{"formula": "rhombohedral Ti4C", "sg": "R-3m, rhombohedral", "xc": "DFT-r2SCAN", "crystallographic density D_x [g/cc]": 4.52, "decomposition energy ΔE_d (compound minus competing phases) [meV/atom]": 36, "cohesive energy of the solid [eV/atom]": 5.69, "electronic DOS g(E_F) [per eV per atom]": 0.70}